Simulation summary

HSE06 hybrid DFT run on baddeleyite-type HfO₂, Fe-for-Hf substitution, charge -2, spin 2, about C1 symmetry, nucleus: O with 3 Hf at 2.11 to 2.19 Å and 1 Fe at 2.23 Å, 2.23 Å from the atom with the most spin, mean of 2 alike finished: net p spin on the atom (in its PAW sphere) = 0.016 electrons
PBEsol (partly with r2SCAN force constants) + T-matrix and Boltzmann transport run on 4H-SiC, Bi-for-Si substitution, 4H phase, 1×10²⁰ cm⁻³ defects on Si h sites, charge state +1, without free-carrier scattering (remark: the same calculation in r2SCAN missed its lab check on dopants that give free carriers; the defect's scattering is probably a little low; from a small supercell, whose images affect the defect strongly) finished: mean phonon-defect scattering rate from the force-constant change alone (2 THz) = 0.047 ns⁻¹, mean phonon-defect scattering rate from the force-constant change alone (3 THz) = 0.31 ns⁻¹, mean phonon-defect scattering rate from the force-constant change alone (4 THz) = 1.3 ns⁻¹, mean phonon-defect scattering rate from the force-constant change alone (6 THz) = 17 ns⁻¹, mean phonon-defect scattering rate from the force-constant change alone (8 THz) = 89 ns⁻¹, mean phonon-defect scattering rate from the force-constant change alone (12 THz) = 24 ns⁻¹
r2SCAN ΔSCF on r2SCAN+rVV10 geometries run on bare C54-TiSi2(001), Cl atom (in ClMoO2; bonded to Mo, and to Ti of the surface) of reacted MoO2Cl2 (split into ClMoO2 (on Si and Ti) and Cl (on Ti)), coverage 0.64 per nm² (remark: not checked against measurements; the thin slab distorts; the surface is metastable, as it has a lower form; other products may be lower) finished: core-level Cl 2p3/2 binding-energy shift (relative to Cl bonded to Mo in gaseous MoO2Cl2, after adding the adsorbate-free surface's work function) = -3.61 eV, initial-state part of the Cl 2p3/2 shift (relative to Cl bonded to Mo in gaseous MoO2Cl2, after adding the adsorbate-free surface's work function) = -1.11 eV, final-state (screening) part of the Cl 2p3/2 shift (relative to Cl bonded to Mo in gaseous MoO2Cl2, after adding the adsorbate-free surface's work function) = -2.50 eV
ωB97M-V//r2SCAN+rVV10 run on AlCl₃ on α-quartz SiO₂(0001) with a surface F density of 9.7 nm⁻², undissociated, 0.70 molecules/nm² (remark: not checked against measurements) finished: adsorption energy (against half a free Al2Cl6 molecule) = 0.01 eV
PBE0-D3(BJ)//ωB97X-D3(BJ) run on intermediate of the gas-phase reaction RuCp2 + Si(NH2)4 → Ru(NH2)Cp + Si(NH2)3(cyclo[CHCHCHCHCH]), singlet, with both the old and the new bonds; second reactant: a molecular model of an amino group; surface modeled: silicon nitride (remark: not checked against measurements) finished: enthalpy at 298 K relative to the separated reactants = 177.4 kJ/mol
rev-vdW-DF2//r2SCAN+rVV10 run on rearranged configuration of a-InGaZnO₄ with surface OH after HF adsorption at 5.2 molecules/nm², removal of one surface atom as H2O(g), surface unit cell of 1.16 nm² (remark: not checked against measurements; a rebuilt layer, which a real surface needn't reach; an upper bound; one patch of a glass that a learned potential made) finished: removal energy (at the easiest site found, with any ligands taken from the surface) = 0.96 eV
B2GP-PLYP-D3(BJ)//ωB97X-D3(BJ) run on process HCNH(g) + e⁻ → HCN(g) + H⁺(g) + 2e⁻, parent molecule: iminomethyl radical (remark: not checked against measurements) finished: thermochemical threshold energy at 0 K = 14.28 eV
PBEsol on r2SCAN geometries run on Al₃Sc intermetallic (Pm-3m, No. 221), vacancy-mediated Mg diffusion, replacing aluminum, with an aluminum-site vacancy as its partner (remark: the same calculation in r2SCAN missed its lab check) finished: activation energy of diffusion at a fixed vacancy concentration = 1.04 eV
rev-vdW-DF2 run on H/Si(001)-(2×1) (fully covered apart from the reacting sites), band of the Ge-H stretch of GeH bonded to Cl and two Si (one mode per cell) at the reacting site before the step Cl* + H* → HCl(g) (with one atom from each of two neighbouring top atoms that aren't dimerised (GeH-Cl and GeH-H); each site atom also has an outer H), 2.4 nm² supercell finished: harmonic wavenumber = 1973 cm-1
r2SCAN + transition-state theory with r2SCAN vibrations run on Ni2Al3 (P-3m1), Ni vacancy (remark: this method missed its lab check on diffusion in compounds) finished: log10 of the defect's own diffusion coefficient in cm²/s at 300 °C (along c) = -24.5
r2SCAN-D4//ωB97X-D3(BJ) run on Al(OH)⁺ + F + 2e⁻ channel in electron ionization of gaseous AlF(OH) (remark: not checked against measurements) finished: thermochemical threshold energy at 0 K = 13.60 eV
RPBE ΔSCF on r2SCAN+rVV10 geometries run on clean Ir(111) surface, C atom (bonded to 2 F and C, and to Ir of the surface; one of 2 alike) of intact adsorbed hexafluorobutadiene, adsorption density 0.98 nm⁻² (remark: not checked against measurements) finished: core-level C 1s binding-energy shift (relative to C bonded to 2 F and C in gaseous C4F6, after adding the adsorbate-free surface's work function) = -3.19 eV
DFT (PBEsol) run on β-Si3N4 (P63/m), Fe migration by the interstitial mechanism, path: the lowest for long-range travel along one line, charge 0 (remark: the supercell may bias an open shell's anisotropy; not checked against measurements) finished: slope of the migration barrier with tensile biaxial strain in the (001) plane = -103 meV/%, slope of the migration barrier with tensile strain under uniaxial stress along [100] (minimum over orientations) = -70 meV/%, slope of the migration barrier with tensile strain under uniaxial stress along [100] (maximum over orientations) = 8 meV/%
ωB97X-D3(BJ) run on SiH₂Cl₂ + Al(C₂H₅)₃ → SiHCl₂CH₂CH₃ + AlH(C₂H₅)₂ ligand-exchange transition state in the gas phase, on the S = 0 spin surface finished: Al-H distance (forming bond) = 1.70 Å, Al-H Mayer bond order (forming bond) = 0.40
optB88-vdW//rev-vdW-DF2 run on elementary step RhCl(CO)₂* → RhCl(CO)* + CO* on Rh(111) at an H precoverage of 6.0 nm⁻², 1.01 nm² surface supercell (remark: the same calculation in rev-vdW-DF2 missed its lab check on clean surfaces' barriers; the saddle has no imaginary mode on a rigid slab; the saddle is mainly another motion than the bond's breaking) finished: activation barrier from the adsorbed reactant = 0.16 eV, energy of the transition state relative to the gas-phase reactant = -3.19 eV, energy of the transition state less that on the clean surface, both relative to the gas = 0.07 eV
LAK on r2SCAN geometries run on amorphous In-Ga-Zn oxide (In:Ga:Zn = 3:1:1), O atom (bonded to 2 In and 1 Zn; 2.73 Å from the defect) at an O vacancy holding one H (charge +1; as H on metal; the missing O was bonded to 2 In and 2 Zn; nearest metals Zn at 2.0 Å, In at 2.1 Å, In at 2.4 Å, Zn at 2.6 Å and Zn at 3.1 Å) (remark: such values missed their lab check; a learned potential made the glass) finished: quadrupole coupling C_Q of ¹⁷O = -2.96 MHz
r2SCAN+rVV10//rev-vdW-DF2 run on CH₂NH* → CH₂* + NH* on Si-terminated NbSi₂(10-12) (remark: not checked against measurements; the surface itself rearranges) finished: reaction energy (each species adsorbed separately) = -1.17 eV
r2SCAN+rVV10 run on perovskite phase of SrTiO₃, (111) thin film, +3% in-plane biaxial strain, Cc symmetry (remark: not checked against measurements) finished: share of O in the valence band edge = 0.98, share of Ti in the conduction band edge = 0.88, share of O in the conduction band edge = 0.09
scalar-relativistic CCSD(T) run on isolated neutral S–Ru diatomic system, lowest state found, referenced to the free atoms (remark: not checked against measurements; less sure, as one determinant describes the pair poorly) finished: interaction energy (0.8 Å apart) = 279.8 eV
r2SCAN+rVV10 run on isolated AlN(0001) slab of 6 cation planes built from the P6_3mc wurtzite phase, 2×2 in-plane supercell, A = 33 Å², 2 OH⁻ added to the positive termination and an equal number of H⁺ to the negative one (remark: not checked against measurements) finished: polar displacement in the film's middle as a share of the bulk's (along the bulk's direction) = 84 %, polar displacement of the cations relative to the anions in the film's middle (in-plane magnitude) = 0.000 Å, polar displacement of the cations relative to the anions in the film's middle (toward the positive face) = 0.494 Å
r2SCAN (VASP) run on GaSb (F-43m), Ge on Sb's site at the antiphase boundary on (110), charge -1, relative to its site in the bulk (remark: not checked against measurements) finished: site energy (1.2 Å from the fault's middle, beside 3 Ga and 1 Sb) = -0.107 eV, site energy (3.2 Å from the fault's middle, beside 4 Ga) = 0.023 eV, site energy (5.4 Å from the fault's middle, beside 4 Ga) = -0.005 eV
LAK on r2SCAN geometries run on amorphous gallium-zinc oxide (5:1 Ga:Zn), O atom (neighbours Ga at 1.84 Å (which has 4 O), Ga at 1.89 Å (3 O), Ga at 1.91 Å (5 O); 3.19 Å from the defect) at an O vacancy (charge +1; the missing O was bonded to 1 Ga and 2 Zn; nearest metals Ga at 1.9 Å, Zn at 2.3 Å, Zn at 2.5 Å, Ga at 3.3 Å and Ga at 3.5 Å) (remark: a learned potential made the glass; this form is never the stable one in HSE06) finished: net s spin on the atom (in its PAW sphere) = 0.007 electrons, net p spin on the atom (in its PAW sphere) = 0.047 electrons
ωB97M-V//ωB97X-D3(BJ) run on gaseous SeH(SH), name: hydrido(sulfanyl)selenium finished: change in the cation's energy on relaxing from the neutral's geometry = -0.78 eV
r2SCAN meta-GGA run on zinc-blende ZnSe, Cu-for-Zn substitution finished: Bader charge of the Cu atom (defect charge -1) = 0.40 e